Calculated properties

CH<sub>3</sub>CH(CH<sub>3</sub>)OH* decomposition to CH<sub>3</sub>CH(CH<sub>3</sub>)O* + H* over Ru(0001) in the presence of coadsorbed ethylcyclopentadienyl (EtCp) at 1.9 nm⁻², lateral cell area: 1.59 nm² | rev-vdW-DF2 | transition-state O–H bond length for the bond being broken 1.41 Å | ν<sub>imag</sub> of the transition state (magnitude, slab frozen) 1110 cm⁻¹ | Bader charge on the adsorbate in the transition state (net) -0.40 e | ΔZPE‡ (forward) -0.22 eV
H-transfer step from adsorbed H<sub>2</sub>O to the Mo(321) surface, H<sub>2</sub>O* → OH* + H* | rev-vdW-DF2 | transition-state O–H bond length for the bond being broken 1.29 Å | ν<sub>imag</sub> of the transition state (magnitude, slab frozen) 1389 cm⁻¹ | Bader charge on the adsorbate in the transition state (net) -0.44 e | ΔZPE‡ (forward) -0.20 eV
bond scission in MoO(OH)* yielding MoO<sub>2</sub>* + H* on hexagonal MoSi<sub>2</sub>(10-11) terminated by Si atoms | rev-vdW-DF2 | transition-state O–H bond length for the bond being broken 1.39 Å | ν<sub>imag</sub> of the transition state (magnitude, slab frozen) 1236 cm⁻¹ | Bader charge on the adsorbate in the transition state (net) -1.84 e | ΔZPE‡ (forward) -0.17 eV
H atom transfer from adsorbed COH to the Al-terminated Al<sub>3</sub>Ti(110) surface, leaving CO* | rev-vdW-DF2 | transition-state O–H bond length for the bond being broken 1.35 Å | ν<sub>imag</sub> of the transition state (magnitude, slab frozen) 1353 cm⁻¹ | Bader charge on the adsorbate in the transition state (net) -2.36 e | ΔZPE‡ (forward) -0.18 eV
the reaction Me-amd* + CH3CH2OH* → HMe-amd* + CH3CH2O* on Cu(111), HMe-amd: N,N'-dimethylacetamidine, Me-amd: N,N'-dimethylacetamidinate | rev-vdW-DF2 | transition-state O–H bond length for the bond being broken 1.19 Å | d(N–H) at the transition state for the incipient bond 1.29 Å | ν<sub>imag</sub> of the transition state (magnitude, slab frozen) 582 cm⁻¹ | Bader charge on the adsorbate in the transition state (net) -0.56 e | ΔZPE‡ (forward) -0.09 eV
elementary step H<sub>2</sub>O* + I* ⟶ HI* + OH* on Al-terminated γ-phase TiAl(110) | rev-vdW-DF2 | transition-state O–H bond length for the bond being broken 1.43 Å | d(H–I) at the transition state for the incipient bond 1.80 Å | ν<sub>imag</sub> of the transition state (magnitude, slab frozen) 388 cm⁻¹ | Bader charge on the adsorbate in the transition state (net) -0.93 e | ΔZPE‡ (forward) -0.15 eV
the reaction CH3OH* → CH3O* + H* on Si-terminated C49-TiSi2(021) (axes a < c < b) | rev-vdW-DF2 | transition-state O–H bond length for the bond being broken 1.22 Å | ν<sub>imag</sub> of the transition state (magnitude, slab frozen) 1164 cm⁻¹ | Bader charge on the adsorbate in the transition state (net) -0.41 e | ΔZPE‡ (forward) -0.17 eV
splitting of surface-bound OH into hydrogen and oxygen adatoms on the (111) face of rhodium already carrying 6.0 CH<sub>3</sub>C per square nanometer, lateral cell area: 1.01 nm² | rev-vdW-DF2 | transition-state O–H bond length for the bond being broken 1.44 Å | ν<sub>imag</sub> of the transition state (magnitude, slab frozen) 1131 cm⁻¹ | Bader charge on the adsorbate in the transition state (net) -0.62 e | ΔZPE‡ (forward) -0.18 eV